Computed values

r²SCAN gives Ca3HfTiO7 in I4mm an average volume per atom of 13.0 Å^3/atom. r²SCAN gives VCd3 in Pm-3m (-1.5% uniaxial strain along [110], other dimensions held) (remark: not the ground state) a mean nearest-neighbor separation of 2.988 Å, a min. V–1NN distance of 2.988 Å and a longest V bond length in the first coordination shell of 3.034 Å. rSCAN gives K2CuAuF6 in I4/mmm an average DOS within approximately ±0.2 eV of the Fermi level of 0.185 states/eV per atom. r2SCAN+rVV10 gives ReWCr10 in P-1 (+1% biaxial strain in the (001) plane) an average volume per atom of 12.1 Å^3/atom. LDA gives Hg2CdSTe2 in I-4m2 an E_f of -0.24 eV atom⁻¹. HSE06 predicts that Ru2NiAl2 in I4mm (+2.4% uniaxial strain along [001]) has a calculated band gap of 0.00 eV. PBEsol gives Ti3V2N4 in C2/m (at 8 GPa) an average volume per atom of 9.5 Å^3/atom. PBE0 predicts that Sr3HfTiO7 in I4mm (+0.75% biaxial strain in the (110) plane) has a calculated band gap of 4.01 eV.